Calculated properties

Crystal & Symmetry & Case & Method & Result \\
\hline
HfAlC & P3, no. 143 & - & r²SCAN & density 8.61 g/cm³; energy above competing phases 51 meV/atom; cohesive energy 6.55 eV/atom; states at Fermi level 0.14 per eV per atom \\
V$_{3}$BC$_{2}$ & C2, no. 5 & spin-restricted & r²SCAN & density 5.57 g/cm³; cohesive energy 6.57 eV/atom; states at Fermi level 0.445 per eV per atom \\
Ni$_{3}$Pd$_{2}$Cu$_{3}$ & R$\bar{3}$m, no. 166 & - & r²SCAN & density 9.99 g/cm³; energy above competing phases 79 meV/atom; cohesive energy 4.22 eV/atom; states at Fermi level 0.78 per eV per atom \\
Pr$_{2}$MnCoC$_{2}$ & P4$_{2}$/mcm, no. 132 & - & r²SCAN & density 6.50 g/cm³; energy above competing phases 37 meV/atom; states at Fermi level 0.44 per eV per atom \\
Mn$_{3}$InAl$_{5}$ & P4/nmm, no. 129 & - & r²SCAN & density 5.01 g/cm³; energy above competing phases 86 meV/atom; cohesive energy 3.50 eV/atom; states at Fermi level 0.33 per eV per atom \\
AuRhGe$_{2}$S$_{6}$ & C2/c, no. 15 & - & r2SCAN+rVV10 & density 5.35 g/cm³; energy above competing phases 193 meV/atom; cohesive energy 3.86 eV/atom; states at Fermi level 0.20 per eV per atom \\
HfTi$_{3}$O$_{5}$ & Pm, no. 6 & - & r2SCAN+U & density 6.77 g/cm³; energy above competing phases 136 meV/atom \\
Cu$_{2}$RuTe$_{3}$ & Pmn2$_{1}$, no. 31 & - & r2SCAN+rVV10 & density 8.10 g/cm³; energy above competing phases 47 meV/atom; cohesive energy 3.94 eV/atom; states at Fermi level 0.17 per eV per atom \\